formula; case; method; remark; ε(+6/+4) above EV of bixbyite In2O3 [eV]
amorphous Al2O3/bixbyite In2O3(001) interface with one nearby O atom replaced by C; in bixbyite In2O3, 6.2 Å from interface 1; TASK; "one site in one model; a nearby site is lower; a lower state of another sort isn't counted; includes a wider rearrangement of the stack; an unsure charge correction; its depth differs with its charge; the same calculation in HSE06 missed its lab check"; 1.76